First-principles data

[r2SCAN meta-GGA] CuAsSe (Pnma, No. 62), at the lattice parameters of CuAsTe: DOS near E_F (about ±0.4 eV) = 0.158 states/eV per atom
[WC] Zr₄Al (I4/m, No. 87): DOS near E_F (about ±0.2 eV) = 1.269 states/eV per atom
[r2SCAN+SOC] PtNiGe₂Si₂ (R3̄m, No. 166), +1.2% strain applied along the [0001] axis: DOS near E_F (about ±0.2 eV) = 0.319 states/eV per atom
[DFT-LDA] LiAgGa₂S₄ (I4̄2m, No. 121), biaxially strained by +2.4% in the (001) plane: E_strained − E_unstrained = 5.829 meV/atom, avg. in-plane stress (+ = tension) = 1.922 GPa